According to DD-r2SCAN, Si substituting for Al in sapphire (aluminum oxide) (net spin moment: 1 μB for charge -2, 0 μB for charge -3) has a mass-weighted atomic displacement between the relaxed -2 and -3 charge states of 5.45 amu^½ Å and a ΔR_max between charge states -2 and -3 of 0.79 Å.
According to r²SCAN, W on In's site next to a vacancy of Ga in InGaZnO4 in P2/m (with its cations ordered, on the In site with 6 O neighbours at a mean 2.19 Å, net spin 0 μB at charge 0 and 1 μB at charge -1, in a metastable form at charge 0) (remark: the same atoms are lower as another defect; one charge would lose its carrier to a band) has a mass-weighted atomic displacement between the relaxed 0 and -1 charge states of 4.85 amu^½ Å and a ΔR_max between charge states 0 and -1 of 0.49 Å.
According to DD-r2SCAN, Ag substituting for Al in wurtzite aluminum nitride in P6₃mc, no. 186 (net spin moment: 3 μB for charge +1, 2 μB for charge 0) has a mass-weighted atomic displacement between the relaxed +1 and 0 charge states of 1.06 amu^½ Å and a ΔR_max between charge states +1 and 0 of 0.07 Å.
At the HSE06 level, a near-interface Ga vacancy, Al₂SiO₅ on (0001) GaN (3.5 Å deep in GaN from interface 1, the Ga-polar (0001) face of GaN in contact with Al₂SiO₅, 4-fold N coordinated) (remark: one site in one model; the defect moves or rebonds away from this site; includes a wider rearrangement of the stack; not converged with the cell's size; this method missed its lab check; includes rebonding) shows a ΔQ between the relaxed geometries of charge states +2 and -2 of 20.3 amu^½ Å.
At the HSE06 level, a pair made of N substituting for O and a H interstitial in cubic indium(III) oxide (net magnetization 1 μB (q = +1), 0 μB (q = 0), metastable geometry for q = +1) (remark: one charge is never the lowest (negative U)) shows a mass-weighted atomic displacement between the relaxed +1 and 0 charge states of 2.37 amu^½ Å and a ΔR_max between charge states +1 and 0 of 0.15 Å.
According to r²SCAN, C substituting for O in monoclinic zirconium dioxide (O site with Zr coordination number 3 and average bond distance 2.09 Å, supercell moment 0 μB for charge +4, 1 μB for charge +3) (remark: it has rearranged away from the named sites) has a mass-weighted atomic displacement between the relaxed +4 and +3 charge states of 2.15 amu^½ Å and a ΔR_max between charge states +4 and +3 of 0.18 Å.
According to HISS, Fe substituting for Si in 4H-silicon carbide (at a hexagonal (h) Si lattice site, total spin moment 5 μB in the -1 charge state and 4 μB in the -2 charge state) has a mass-weighted atomic displacement between the relaxed -1 and -2 charge states of 0.49 amu^½ Å and a ΔR_max between charge states -1 and -2 of 0.05 Å.
At the HSE06 level, vanadium substituting for B in c-boron nitride (net spin moment: 1 μB for charge +1, 2 μB for charge 0) shows a mass-weighted atomic displacement between the relaxed +1 and 0 charge states of 0.52 amu^½ Å and a ΔR_max between charge states +1 and 0 of 0.05 Å.
According to HISS, a pair made of Sn substituting for Hf and a H interstitial in m-hafnia (net spin moment: 0 μB for charge +1, 1 μB for charge 0) (remark: one charge is never the lowest (negative U)) has a mass-weighted atomic displacement between the relaxed +1 and 0 charge states of 2.21 amu^½ Å and a ΔR_max between charge states +1 and 0 of 0.19 Å.
According to DD-r2SCAN, a pair made of Mg substituting for Si and a Li interstitial in alpha-quartz silica in P3₂21, no. 154 (net magnetization 1 μB (q = +2), 2 μB (q = +1), metastable geometry for q = +1) (remark: it has rearranged away from the named sites; the same atoms are lower as another defect) has a mass-weighted atomic displacement between the relaxed +2 and +1 charge states of 9.82 amu^½ Å and a ΔR_max between charge states +2 and +1 of 1.11 Å.
According to HISS, P on N's site next to a vacancy of Ga in wurtzite GaN in P63mc (net spin 0 μB at charge -1 and 1 μB at charge -2) (remark: the same atoms are lower as another defect) has a mass-weighted atomic displacement between the relaxed -1 and -2 charge states of 4.48 amu^½ Å and a ΔR_max between charge states -1 and -2 of 0.57 Å.
According to HSE06, Li on Be's site in wurtzite BeO in P63mc (net spin 2 μB at charge +1 and 1 μB at charge 0) has a mass-weighted atomic displacement between the relaxed +1 and 0 charge states of 1.00 amu^½ Å and a ΔR_max between charge states +1 and 0 of 0.15 Å.
At the HSE06 level, a pair made of Al at a substitutional site and B at a substitutional site in diamond cubic silicon in Fd3̄m, no. 227 (net spin moment: 0 μB for charge 0, 1 μB for charge -1) shows a mass-weighted atomic displacement between the relaxed 0 and -1 charge states of 0.84 amu^½ Å and a ΔR_max between charge states 0 and -1 of 0.11 Å.
According to r²SCAN, a pair made of In substituting for Zn and an O-site vacancy in wurtzite zinc oxide in P6₃mc, no. 186 (net magnetization 0 μB (q = +3), 1 μB (q = +2), metastable geometry for q = +2) (remark: one charge is never the lowest (negative U); the pair isn't bound at some charges; one charge would lose its carrier to a band) has a mass-weighted atomic displacement between the relaxed +3 and +2 charge states of 11.17 amu^½ Å and a ΔR_max between charge states +3 and +2 of 0.94 Å.
According to DD-r2SCAN, Cd substituting for Ga in β-gallium(III) oxide (Ga site with O coordination number 6 and average bond distance 2.00 Å, supercell moment 1 μB for charge 0, 0 μB for charge -1) has a mass-weighted atomic displacement between the relaxed 0 and -1 charge states of 2.52 amu^½ Å and a ΔR_max between charge states 0 and -1 of 0.18 Å.
At the HSE06+D3(BJ) level, an O vacancy near the interface of an amorphous SiO₂ layer on a MoS₂ monolayer (interface 1, depth 5.1 Å into a-SiO₂, 2 silicon neighbors) (remark: one site in one model; not converged with the cell's size; this method missed its lab check; includes rebonding) shows a ΔQ between the relaxed geometries of charge states +2 and 0 of 13.2 amu^½ Å.